Computed values

Mn$_2$IrGe (#139) by r2SCAN -> E$_f$ -0.29 eV/atom
Cr2VO6 (Pna21) by r2SCANh -> E$_f$ -2.36 eV/atom
ordered PbBr$_{0.5}$Cl$_{1.5}$ (#31) by r2SCAN+rVV10 -> average volume per atom 27.5 Å3/atom
KLi6MoO6 (R-3m) by r2SCAN -> calculated band gap E$_g$ 0.46 eV
AgF2 (P41212) by r2SCAN -> net magnetic moment μ 0.00 μB per atom
TlFeCrF6 (I-4m2), transition: Curie by r2SCAN+U fit to orders -> paramagnetic Curie temperature θ$_p$ by total-energy mapping of magnetic orders 91 K, spin-wave bandwidth from exchange constants fitted to magnetic orderings 29 meV, spin-wave stiffness D from energy mapping 36 meV Å²
In4SbP3 (P-4m2) by HSE06 -> calculated minimum vertical gap between the valence and conduction bands 0.49 eV
NaNdSe2 (P-3m1) by r2SCAN+rVV10 (remark: 4f levels left out) -> calculated band gap E$_g$ 2.04 eV
Ba$_3$N (#193) by r2SCAN+rVV10 -> volumetric mass density 3.96 g/cm^3, crystal binding energy relative to isolated atoms 3.35 eV/atom
PtBr$_2$ (platinous bromide) (#88) by r2SCAN+rVV10 -> net magnetic moment μ 0.00 μB per atom
Li$_4$SrP$_2$ (#166) by LAK -> volumetric mass density 2.36 g/cm^3, E$_{compound}$ − E$_{competing}$ phases -11 meV per atom
K$_2$SrWO$_5$ (#63) by r2SCAN -> net magnetic moment μ 0.00 μB per atom